{"compound": "carbon at the Σ5 (210)[001] symmetric tilt grain boundary in fcc gold", "system": "most stable interstitial site, one solute atom per 0.76 nm²", "method": "r²SCAN", "remark": "this method missed its lab check", "solute binding energy relative to an interstitial site in bulk Au, negative if bound [eV]": -0.70}